| formula | space group | functional | result | observed |
|---|---|---|---|---|
| CsCl-type MgY | - | PBE | elastic stiffness constant C$_{44}$ 38.68 GPa; direction-averaged Drude plasma frequency 3.868 eV; direction-averaged ρλ 11.39 10⁻¹⁶ Ω m²; Poisson's ratio (Hill) 0.283; longitudinal sound velocity v$_l$ (polycrystalline) 4.521 km s⁻¹; v$_t$ (polycrystal) 2.485 km s⁻¹ | C44 39 GPa |
| ZnPbSTe | R3m | PET-OMAD-S (machine-learned potential) | elastic stiffness constant C$_{44}$ 17.66 GPa; Poisson's ratio (Hill) 0.386; longitudinal sound velocity v$_l$ (polycrystalline) 3.146 km s⁻¹; v$_t$ (polycrystal) 1.355 km s⁻¹; θ$_D$ from elastic constants 158.3 K | - |
| Cd4Mg2S3Se3 | P3m1 | MACE-MPA-0 (machine-learned potential) | elastic stiffness constant C$_{44}$ 13.55 GPa; Poisson's ratio (Hill) 0.351; longitudinal sound velocity v$_l$ (polycrystalline) 3.969 km s⁻¹; v$_t$ (polycrystal) 1.900 km s⁻¹; θ$_D$ from elastic constants 211.4 K | - |
| In$_2$PSb | P3m1 | PBE | elastic stiffness constant C$_{44}$ 18.88 GPa; Poisson's ratio (Hill) 0.287; Vickers hardness (empirical model) 3.342 GPa; longitudinal sound velocity v$_l$ (polycrystalline) 3.822 km s⁻¹; v$_t$ (polycrystal) 2.088 km s⁻¹; θ$_D$ from elastic constants 220.1 K | - |